DFT results

Within LAK on r2SCAN geometries, an In atom (bonded to 5 O; 3.49 Å from the defect) at interstitial H (charge -1; as H on metal; nearest metals Ga at 1.6 Å, In at 2.3 Å, In at 3.0 Å, Ga at 3.4 Å and In at 3.5 Å) in In-Ga-O in the amorphous phase (In:Ga at. ratio 3:1) (remark: such values missed their lab check, which had only other elements; a learned potential made the glass; usually not the lowest form at this charge; includes a lasting rearrangement of the glass) is found to have a quadrupole coupling C_Q of ¹¹⁵In of -248 MHz.
Within HSE06 on r2SCAN geometries, an In atom (bonded to 6 O; 3.91 Å from the defect) at an O vacancy holding two H (charge +2; as one H on metal and a hydroxyl; the missing O was bonded to 4 In; nearest metals In at 2.1 Å, In at 2.3 Å, In at 2.5 Å, In at 2.6 Å and Ga at 3.3 Å) in amorphous oxide with a metal composition of In:Ga:Zn = 4:1:1 (remark: such values missed their lab check, which had only other elements; a learned potential made the glass) is found to have a quadrupole coupling C_Q of ¹¹⁵In of -224 MHz.
Within DFT-r2SCAN, an In atom (with a share of the trapped electrons; neighbours O at 2.15, 2.19, 2.20 and 2.57 Å; nearest metal In at 2.93 Å; 1.46 Å from the defect) at an O vacancy (charge 0; the missing O was bonded to 2 In and 1 Ga; nearest metals In at 1.5 Å, In at 2.0 Å, Ga at 2.1 Å, Ga at 3.2 Å and Zn at 3.4 Å) in amorphous In-Ga-Zn oxide (In:Ga:Zn = 2:1:2) (remark: such values missed their lab check, which had only other elements; a learned potential made the glass; the sign means little, as η is near 1) is found to have a quadrupole coupling C_Q of ¹¹⁵In of -236 MHz and a field-gradient asymmetry η of 0.95.
An In atom (bonded to 6 O at 2.07 to 2.32 Å) in amorphous oxide with a metal composition of In:Ga:Zn = 1:3:2 (melt-quench model no. 8, without defects) was studied in r2SCAN with semicore states (remark: such values missed their lab check, which had only other elements; a learned potential made the glass), where its quadrupole coupling C_Q of ¹¹⁵In equals -213 MHz.